Calculated properties

crystal	space group	system	method	remark	net μ_spin per cell [μB]	max. atomic spin moment ms [μB]
Ga1 La3 Mn1 S7	No. 173	As substitutional on S (site 1 of 3), 1 out of 14	DFT (r2SCAN)	not the ground state	9	4.266